Si dangling bond bonded to two C atoms and one N atom near the interface between nitrided SiO2 and 4H-SiC(11-20), 0.6 Å into the 4H-SiC from interface 2, total charge 0, reaction: Si-H + HF → Si-F + H2; HISS (remark: one path at one site in one model; not checked against measurements); initial-state energy relative to the isolated neutral passivated site and gas-phase HF: 0.63 eV; relative energy of the transition structure (zero: neutral passivated defect alone + gaseous HF): 2.16 eV; final-state energy EFS measured from the neutral passivated site and gas-phase HF at infinite separation: -0.01 eV; ΔE_rxn (separated reactants → separated products): -1.21 eV
near-interface As dangling-bond trap with Al, Ga and In back bonds (one of each) for Al2O3 on As-terminated In0.5Ga0.5As(001), 1.0 Å into the In0.5Ga0.5As from interface 2, the lower As-terminated (001) face of In0.5Ga0.5As against Al2O3, total charge 0, reaction: As-H + HF → As-F + H2; HISS (remark: one path at one site in one model; an end point may not be fully relaxed; the path dips below its start; not checked against measurements); initial-state energy relative to the isolated neutral passivated site and gas-phase HF: 0.06 eV
near-interface Si dangling bond backed by three N, Si3N4 on the polar faces of Al0.25Ga0.75N, 5.1 Å into the amorphous Si3N4 from interface 2, the N face, (000-1), of Al0.25Ga0.75N against Si3N4, total charge 0, reaction: Si-H + HF → Si-F + H2; HSE06 (remark: one path at one site in one model; not checked against measurements); initial-state energy relative to the isolated neutral passivated site and gas-phase HF: 0.24 eV; relative energy of the transition structure (zero: neutral passivated defect alone + gaseous HF): 1.97 eV; final-state energy EFS measured from the neutral passivated site and gas-phase HF at infinite separation: 1.22 eV; ΔE_rxn (separated reactants → separated products): -1.08 eV
a Si dangling bond (backed by three O) near the interface of SiO2 on Si(001) (model 2), 2.6 Å into the amorphous SiO2 from interface 1, total charge 0, reaction: Si-H + HF → Si-F + H2; r2SCAN+rVV10 (remark: one path at one site in one model; not checked against measurements); initial-state energy relative to the isolated neutral passivated site and gas-phase HF: -0.39 eV; relative energy of the transition structure (zero: neutral passivated defect alone + gaseous HF): 1.12 eV; final-state energy EFS measured from the neutral passivated site and gas-phase HF at infinite separation: -1.67 eV; ΔE_rxn (separated reactants → separated products): -1.57 eV
Si4O5N2/Si(001) interface, Si dangling bond (backed by three Si, a model of the Pb1 centre) near the interface, 1.0 Å into the Si from interface 2, total charge 0, reaction: Si-H + HF → Si-F + H2; r2SCAN+rVV10 (remark: one path at one site in one model; not checked against measurements); initial-state energy relative to the isolated neutral passivated site and gas-phase HF: 0.10 eV; relative energy of the transition structure (zero: neutral passivated defect alone + gaseous HF): 1.43 eV; final-state energy EFS measured from the neutral passivated site and gas-phase HF at infinite separation: -0.39 eV; ΔE_rxn (separated reactants → separated products): -0.86 eV
near-interface Si dangling bond backed by three N, Si3N4 on the polar faces of GaN, 1.0 Å into the amorphous Si3N4 from interface 2, the N face, (000-1), of GaN against Si3N4, total charge 0, reaction: Si-H + HF → Si-F + H2; HISS (remark: one path at one site in one model; not checked against measurements); initial-state energy relative to the isolated neutral passivated site and gas-phase HF: -0.38 eV; relative energy of the transition structure (zero: neutral passivated defect alone + gaseous HF): 1.77 eV; final-state energy EFS measured from the neutral passivated site and gas-phase HF at infinite separation: -0.23 eV; ΔE_rxn (separated reactants → separated products): -1.32 eV
Si0.75Ge0.25(001)/SiO2 interface with Si0.75Ge0.25 pseudomorphically strained to Si, Si dangling bond (backed by two Si and one Ge, a centre of the Pb family) near the interface, 0.9 Å into the Si0.75Ge0.25 from interface 1, total charge 0, reaction: Si-H + HF → Si-F + H2; HSE06 (remark: one path at one site in one model; not checked against measurements); initial-state energy relative to the isolated neutral passivated site and gas-phase HF: -0.16 eV; relative energy of the transition structure (zero: neutral passivated defect alone + gaseous HF): 1.46 eV; ΔE_rxn (separated reactants → separated products): -0.77 eV
•Ga≡N3 defect near the Al2O3/Al0.25Ga0.75N(0001) interface, 0.9 Å into the Al0.25Ga0.75N from interface 1, the Ga face, (0001), of Al0.25Ga0.75N against Al2O3, total charge 0, reaction: Ga-H + HF → Ga-F + H2; HISS (remark: one path at one site in one model; an end point may not be fully relaxed; not checked against measurements); initial-state energy relative to the isolated neutral passivated site and gas-phase HF: 0.60 eV; relative energy of the transition structure (zero: neutral passivated defect alone + gaseous HF): 0.93 eV; ΔE_rxn (separated reactants → separated products): -0.89 eV